Task: estimate the r²SCAN result for Ti₂Mn (space group I4/mmm, tetragonal).
Answer: magnetic moment 0.38 Bohr magnetons per atom

Q: What does r2SCAN+rVV10 give for Zn₄Sn₅Sb₆Te (space group F4̄3m, cubic)?
A: The formation energy from the elements is -0.12 eV per atom.

Task: estimate the r²SCAN result for a K₂Na₇Sb₃(101̄2) slab (space group P3̄m1, trigonal) (remark: may be polar).
Answer: surface formation energy 0.39 J m⁻²

Q: What does r²SCAN give for Sc9B (space group R-3m)?
A: The ρ_calc is 3.06 g cm⁻³, the formation energy ΔEcp relative to the most competing phases is 9 meV atom⁻¹, the cohesive energy (E_coh) is 4.37 eV per atom and the Fermi-level density of states is 0.75 per eV per atom.

Q: What does r2SCAN+rVV10 give for CoSb₂Te₅ (space group P3, trigonal) (remark: the magnetic order is undecided)?
A: The largest local moment is 1.77 Bohr magnetons, the spontaneous magnetization is 0.02 T, the absolute value of the spin polarization at EF is 8 % and the magnetic energy difference ΔE = E_other − EFM (lowest-energy other order) is 0.0 meV per magnetic atom.

Task: estimate the r²SCAN result for MnFe₄SiB₂ (space group I4/mcm, tetragonal).
Answer: bulk modulus B0 206 GPa

Task: estimate the r2SCAN+U result for MnTi2GeO6 (space group P-31m).
Answer: largest local moment 4.08 Bohr magnetons, spontaneous magnetization 0.47 T and magnetic energy difference ΔE = E_other − EFM (lowest-energy other order) 1 meV per magnetic atom

Task: estimate the r2SCAN+rVV10 result for the (10-11) surface of Cd3Sb2S (space group P-6m2).
Answer: surface formation energy 0.39 J m⁻²

Task: estimate the the learned potential PET-MAD, at its own relaxed structure and not DFT's result for Hf₃Ta₃Sn₅ (space group P6₃/mmc, hexagonal).
Answer: volume V after geometry optimisation with a machine-learned force field 20.74 Å^3/atom, ML-potential energy of formation for structures optimised with the same potential -0.283 eV per atom and machine-learned force field energy above the hull of competing phases at MLFF-optimised geometries -30 meV atom⁻¹

Task: estimate the r2SCAN+U+rVV10 result for CoMoF₇ (space group P2₁/m, monoclinic).
Answer: atomic volume 14.6 Å^3/atom

Task: estimate the r2SCAN+rVV10 result for the (001) surface of SrSnSe2 (space group P4/mmm).
Answer: surface formation energy 0.52 J m⁻²

Task: estimate the r²SCAN result for Na₄WSe₄S (space group P4/nmm, tetragonal).
Answer: ρ_calc 3.81 g cm⁻³, formation energy ΔEcp relative to the most competing phases 172 meV atom⁻¹ and cohesive energy (E_coh) 3.37 eV per atom

Task: estimate the r2SCAN+U+rVV10 result for Cu₃Mo₂O₉ (space group P1̄, triclinic).
Answer: theoretical smallest direct gap 2.09 eV

Task: estimate the a study of an altermagnet's splitting in HSE06 (with r2SCAN's k-mesh correction) result for SrLaCrRuO₆ (space group P2₁, monoclinic) (remark: from a coarse k-mesh).
Answer: average altermagnetic splitting ⟨ΔE⟩ from HSE06 0.021 eV

Task: estimate the r2SCAN+rVV10 result for BiSc₃O₆ (space group Pcca, orthorhombic).
Answer: magnetic moment 0.00 Bohr magnetons per atom

Q: What does r2SCAN+rVV10 give for NiMnTe₃ (space group P3̄, trigonal)?
A: The magnetic moment is 0.00 Bohr magnetons per atom.

Q: What does r²SCAN give for MnPdGe₂ (space group P2₁/m, monoclinic)?
A: The formation energy from the elements is -0.27 eV per atom.

Q: What does r²SCAN give for Ba2La2Ti4H3O9 (space group P63/mmc)?
A: The atomic volume is 12.7 Å^3/atom.

Q: What does r2SCAN+rVV10 give for Y2SbO5 (space group P1)?
A: The formation energy from the elements is -3.07 eV per atom.

Q: What does r2SCANh give for ZnZrWO₆ (space group Pbcn, orthorhombic)?
A: The magnetic moment is 0.00 Bohr magnetons per atom.

Q: What does r2SCAN+rVV10 give for C3Sb4 (space group P-43m)?
A: The atomic volume is 17.9 Å^3/atom.

Q: What does r²SCAN give for a Ta₃W(0 1 0) slab (space group Immm, orthorhombic)?
A: The surface formation energy is 2.82 J m⁻².

Q: What does r2SCAN+rVV10 give for Rh(CO₂)(CO₃) (space group P3, trigonal)?
A: The formation energy from the elements is -1.18 eV per atom.

Q: What does AMSET (on r2SCAN's bands) give for MgIn₂Se₄ (space group I4̄, tetragonal) (light: 520, lifetime: 1, gap: HSE06, bands: semilocal)?
A: The μe in the photovoltaic cell is 168.2 cm²/Vs and the μh in the photovoltaic cell is 15.9 cm²/Vs.

Q: What does r2SCAN+rVV10 give for InGaGeTe (space group Pmma, orthorhombic)?
A: The bulk modulus B0 is 47 GPa.

Task: estimate the r2SCAN+U result for Cu3Ru2Ta2O12 (space group Pn-3).
Answer: ρ_calc 7.61 g cm⁻³, formation energy ΔEcp relative to the most competing phases 38 meV atom⁻¹ and Fermi-level density of states 0.26 per eV per atom

Task: estimate the r²SCAN result for FeCo₃ (space group P4/mmm, tetragonal).
Answer: largest local moment 3.01 Bohr magnetons, spontaneous magnetization 2.25 T, absolute value of the spin polarization at EF 64 % and magnetic energy difference ΔE = E_other − EFM (lowest-energy other order) 196 meV per magnetic atom

Task: estimate the r2SCAN+rVV10 result for La₂ZnNiS₆ (space group Pc, monoclinic).
Answer: atomic volume 21.3 Å^3/atom

Task: estimate the r2SCAN+rVV10 result for GaNbMoO₇ (space group P1̄, triclinic).
Answer: formation energy from the elements -2.38 eV per atom

Q: What does r²SCAN give for SrCo5P3 (space group Cmcm)?
A: The atomic volume is 13.1 Å^3/atom.

Task: estimate the r²SCAN result for CaCo₃Cu₅ (space group P3m1, trigonal) (remark: the magnetic order is undecided).
Answer: magnetic moment 0.60 Bohr magnetons per atom

Q: What does r²SCAN give for Co₇Ni₂Al (space group P4/mmm, tetragonal)?
A: The atomic volume is 11.1 Å^3/atom.